Computed values

[PBEsol] CoSi₂ (cobalt disilicide), open [112̄] step on the (111) surface, fluorite structure, unreconstructed, terrace ending in a whole Si-Co-Si layer, one layer high, from the vicinal (153) surface with terraces 5.6 Å wide, lowest-energy edge termination in PBEsol at midway chemical potentials, whose least coordinated atom is Si with 5 neighbours, with 1 more Si atom per period than the crystal and its terraces would have, for the Si atom with 7 neighbours within 2.76 Å: outward displacement from the bulk site (normal to the vicinal surface) = -0.04 Å, mean change in its bond lengths from the bulk = -0.6 %
[ωB97M-V//ωB97X-D3(BJ)] the gas-phase dissociation SiH2(NEt2)⁻ → SiH(NEt2) + H⁻ (remark: not checked against measurements): dissociation energy at 0 K = 2.45 eV
[RPBE-D3//r2SCAN+rVV10] benzaldehyde adsorbed on β-Si3N4(0001) with 6.0 NH2 and 6.0 NH per nm², coverage 0.67 per nm², intact (remark: not checked against measurements): adsorption energy (negative if bound) = -0.55 eV
[r2SCAN on r2SCAN+rVV10 geometries] bare, unpassivated (110) GaSb, surface Sb atom (bonded to 3 Ga; level with the surface's top heavy atom; one of 6 alike) (remark: less sure, as electrons probably drifted into a level that the hole pulls down): Bader charge of Sb (with the core hole, counting its charge) = -0.36 e
[r2SCAN+rVV10] H adatom on clean NiAl(110), coverage 1.08 per nm²: deformation energy of the surface = 0.07 eV, interaction energy of the deformed adsorbate and surface = -2.84 eV, nonlocal dispersion term of the adsorption energy = -0.03 eV, zero-point energy change on adsorption = 0.16 eV, highest harmonic wavenumber of the adsorbate = 1116 cm-1
[LAK] CaNi2Si (P63/mmc), r2SCAN structure: ballistic conductance per area (across the (0001) plane) = 0.333 ×10¹⁵ S/m², ballistic conductance per area (across the (10-10) plane) = 0.886 ×10¹⁵ S/m², ballistic conductance per area (across the (11-20) plane) = 0.880 ×10¹⁵ S/m², ballistic conductance per area (across the (10-11) plane) = 0.845 ×10¹⁵ S/m²
[HSE06 on r2SCAN+rVV10 geometries] polar orthorhombic HfO₂ (space group 29) with cation-site Mn at 9.38% and compensating O vacancies on 4.69% of the O sublattice, stress-free, one quasi-random Hf29Mn3O61 cell, uniform polarization reversal with the polar and spacer layers swapping roles (remark: the polar phase is strongly distorted): theoretical band gap (at the transition state) = 3.7 eV
[RPBE//r2SCAN+rVV10] hydrogen-covered germanium (111) surface, reaction Si3H8(g) + H* → Si2H5* + SiH4(g) (exchange with a surface group; the molecule's Si atom gives one of its own H atoms to the leaving group, and takes the surface's) at a surface Ge atom, 1.25 nm² cell (remark: not checked against measurements): activation barrier (from the adsorbed state) = 1.74 eV, transition-state energy (relative to the separated reactants) = 2.03 eV, reverse barrier (from the adsorbed products) = 2.01 eV, overall barrier (largest rise from any state to a later one, desorption included) = 2.03 eV
[PBEsol] wurtzite AlN with Be on 12.5% of the cation sites and Si on 12.5% of the cation sites, stress-free, one quasi-random Al36Be6Si6N48 cell, lowest unconstrained path found for polarization reversal in 48 formula units (remark: not checked against measurements): switching barrier = 76.0 meV per formula unit
[PBE0-D3(BJ)] gaseous Ag(NEtMe): Ag-N distance (centre to ligand) = 2.069 Å, intrinsic atomic orbital charge on the central Ag = 0.43 e, Bader charge on the central Ag = 0.39 e
[ωB97M-V/C-PCM//B3LYP-D4 with no outer waters] the aqueous equilibrium [WO3(OH)]⁻ + H2O2 ⇌ [WO2(O2)(OH)]⁻ + H2O, ligand, in any protonation state: peroxide (remark: not checked against measurements, and ωB97M-V/SMD's mean absolute error on binding constants is 8.1 log units): log10 of the equilibrium constant at 25 °C = 6.1
[CCSD(T)//ωB97X-D3(BJ)] gas-phase abstraction from TiF₄ by atomic hydrogen to form TiF₃ and HF (remark: the same calculation in ωB97M-V missed its lab check on transition metals' reaction enthalpies): reaction enthalpy at 298 K = -21.5 kJ/mol
[unimolecular rate theory on CCSD(T)//PBE0-D3(BJ)] gaseous NiI2, 10 Pa in 100 Pa of N2 (remark: the same calculation in ωB97M-V missed its lab check on main-group rates; the program warned about an electronic state; spin-orbit coupling is treated only roughly): log10 of an upper bound on the total one-step unimolecular decomposition rate in s⁻¹ (100 °C) = -19.8, log10 of an upper bound on the total one-step unimolecular decomposition rate in s⁻¹ (200 °C) = -13.5, log10 of an upper bound on the total one-step unimolecular decomposition rate in s⁻¹ (300 °C) = -9.5, log10 of an upper bound on the total one-step unimolecular decomposition rate in s⁻¹ (400 °C) = -6.6, temperature at which an upper bound on the total one-step unimolecular decomposition rate reaches 0.01 s⁻¹ = 680 °C
[unimolecular rate theory on CCSD(T)//PBE0-D3(BJ)] gaseous Ni(PF3)4, 10 Pa in 100 Pa of N2 (remark: the same calculation in ωB97M-V missed its lab check on main-group rates): log10 of an upper bound on the total one-step unimolecular decomposition rate in s⁻¹ (100 °C) = -1.6, log10 of an upper bound on the total one-step unimolecular decomposition rate in s⁻¹ (200 °C) = 3.2, log10 of an upper bound on the total one-step unimolecular decomposition rate in s⁻¹ (300 °C) = 5.8, log10 of an upper bound on the total one-step unimolecular decomposition rate in s⁻¹ (400 °C) = 6.5, temperature at which an upper bound on the total one-step unimolecular decomposition rate reaches 0.01 s⁻¹ = 95 °C
[r2SCAN+rVV10] isolated ZrO₂(111) slab of 5 cation planes built from the cubic P4̄3m phase, at -3% biaxial strain, bare, held to its symmetry (remark: not checked against measurements; keeps its phase only while its symmetry is held; the k-mesh can miss a band edge): ionisation energy (polarization's positive face) = 6.96 eV, ionisation energy (polarization's negative face) = 7.45 eV, electron affinity (polarization's positive face) = 2.74 eV, electron affinity (polarization's negative face) = 3.24 eV, theoretical band gap (counting any surface states) = 4.2 eV
[r2SCAN with HSE06 band edges] ferroelectric LiTaO3 (R3c), B on O's site (remark: a further charge may be stable): highest stable charge = 5 e, lowest stable charge = 2 e
[r2SCAN+rVV10//rev-vdW-DF2] elementary step CH₃C(C)OH* + * → CH₃CC* + OH* on Ru(0001) (remark: not checked against measurements): reaction energy (each species adsorbed separately) = -0.61 eV
[HSE06 on r2SCAN geometries] low-density a-InGaZnO₄ (ρ = 4.75 g/cm³), O atom (bonded to 1 In, 1 Ga and 1 Zn at 1.86 to 2.05 Å), defect-free, quenched sample 5 (remark: such values missed their lab check; a learned potential made the glass): quadrupole coupling C_Q of ¹⁷O = 5.74 MHz
[r2SCAN+rVV10] OH adsorbed on Si(111)-(1×1)-H with monolayer H termination of the top Si atoms, coverage 0.87 per nm², intact (remark: a bond of the surface opens; some Bader basins are ill defined): net Bader charge on the adsorbate = -0.83 e
[rev-vdW-DF2 on r2SCAN+rVV10 geometries] hydrogenated amorphous silicon carbonitride (SiCN:H) with 21% H (modelled as Si46N32C26H28), one H2 molecule, at one cell's bottleneck, in a ring of 9 Si, 4 C and 5 N atoms, centred 1.55 Å from the nearest atom of the undisturbed glass, closest contact H to H 1.71 Å (remark: not checked against measurements; the glass is a bond-switching model; for the intact gas, which may also react with the glass): barrier to permeation (highest point of the easiest path through the glass, relative to the free gas) = 0.93 eV, barrier to diffusion (highest point of the easiest path through the glass, relative to the lowest site) = 1.04 eV
[r2SCAN] zinc-blende GaAs (F-43m), Ru on Ga's site, charge +1: displacement of Ru from the lattice site = 0.00 Å
[PBEsol + harmonic transition-state theory on rescaled r2SCAN geometries and vibrations] Mo₃Si (trimolybdenum silicide) (Pm3̄n), O diffusing interstitially (remark: not checked against measurements): log10 of the diffusivity in m²/s (100 °C) = -16.9, log10 of the diffusivity in m²/s (400 °C) = -12.3, log10 of the diffusivity in m²/s (800 °C) = -10.2, activation energy of diffusion (Arrhenius slope at 400 °C) = 0.76 eV, log10 of the diffusion prefactor D0 in m²/s (400 °C) = -6.6
[RPBE//r2SCAN+rVV10] fluorinated m-HfO₂(1̄11) with 18.3 F/nm², ligand transfer F* + BCl3 → Cl* + BFCl2, which hands Cl to a top Hf atom (originally bonded to 5 F and 3 O; already with 1 Cl in place of as many F), 1.31 nm² cell (remark: r2SCAN+rVV10 missed its lab check on barriers; a lower path may exist; a surface atom is also pulled from its site; the starting surface has a lower form; the surface is metastable, as it has a lower form): activation barrier (from the adsorbed state) = 0.42 eV, transition-state energy (relative to the separated reactants) = 0.77 eV, reverse barrier (from the adsorbed products) = 0.95 eV, overall barrier (largest rise from any state to a later one, desorption included) = 0.77 eV
[ωB97X-D3(BJ)] gaseous Ni(CO)2⁺, doublet, cation of: dicarbonylnickel: zero-point energy = 0.425 eV, lowest harmonic wavenumber = 64 cm-1, highest harmonic wavenumber = 2351 cm-1
[B2GP-PLYP-D3(BJ)//ωB97X-D3(BJ)] reaction InI(g) → In(g) + I(g) (remark: not checked against measurements): bond dissociation energy at 0 K = 3.32 eV
[ωB97X-D3(BJ)] gaseous Hf(MeCp)Me⁻, doublet, anion of: methyl(methylcyclopentadienyl)hafnium: zero-point energy = 3.884 eV
[RPBE + defect scattering theory] RuAl (ruthenium aluminide) (Pm3̄m), Ir dopant on an Al site (IrAl) (remark: not checked against measurements; it's magnetic in only some functionals): residual resistivity in the dilute limit = 8.29 μΩ cm per at.%
[transition-state theory on optB88-vdW//r2SCAN+rVV10 (no better than guessing on published processes)] bare W(110) surface versus an amorphous Si₃N₄ surface with 4.3 NH₂ per nm² and 4.3 NH per nm², initial uptake of bis(cyclopentadienyl)dimethylhafnium after the inhibitor aniline (100 Pa; a full layer wherever it stays), precursor at 10 Pa (remark: r2SCAN+rVV10 missed its lab check on sticking probabilities; first steps on ideal surfaces, not a film's selectivity; one patch of a glass that a learned potential made; the slab has a lower form; this approach missed its lab check on selectivity; uptake on W(110) is rough): log10 of the uptake rate on W(110) over that on Si3N4 (150 °C) = 2.5, log10 of the uptake rate on W(110) over that on Si3N4 (250 °C) = 1.8, log10 of the uptake rate on W(110) over that on Si3N4 (350 °C) = 1.4
[ωB97M-V/SMD//B3LYP-D4 with no outer waters] [Pd(H₂O)₄]²⁺ + Cl⁻ = [PdCl(H₂O)₃]⁺ + H₂O in aqueous solution (remark: this method missed its lab check; the method's mean absolute error on like measurements is 8.1 log units): log10 of the binding constant at 25 °C = 16.5, standard Gibbs energy of reaction at 25 °C = -94.3 kJ/mol
[HSE06 (relaxed in HSE06)] nitrogen substituting for oxygen in amorphous indium gallium zinc oxide (In:Ga:Zn = 1:1:4), at an O site originally bonded to Ga at 1.82 Å, Zn at 1.89 Å, Zn at 1.92 Å (remark: a learned potential made the glass; not checked against measurements, and a related check on crystals missed; one site in one model): transition level below conduction band (+1/0) = 1.75 eV, transition level below conduction band (0/-1) = -0.10 eV, transition level above valence band (+1/-1) = 1.63 eV, transition level above valence band (+1/0) = 0.71 eV, transition level above valence band (0/-1) = 2.55 eV
[optB88-vdW//rev-vdW-DF2] the reaction SiCl2OH* → SiClOH* + Cl* on Mo/Si-terminated tetragonal MoSi2(110) (remark: not checked against measurements): reaction energy (each species adsorbed separately) = -0.10 eV
[PBEsol on HSE06 geometries] sapphire (alumina), Hf dopant on an Al site (HfAl), charge 0, spin 1/2, about C3 symmetry, nucleus: O with 3 Al at 1.83 to 1.96 Å and 1 Hf at 2.03 Å, 2.03 Å from the atom with the most spin, mean of 3 alike: isotropic ¹⁷O hyperfine coupling a = 0.25 MHz, axial ¹⁷O hyperfine coupling b (A∥ = a + 2b) = -2.84 MHz, quadrupole coupling eQVzz/h of ¹⁷O = 2.45 MHz, net spin on the atom (in its Voronoi cell) = 0.041 electrons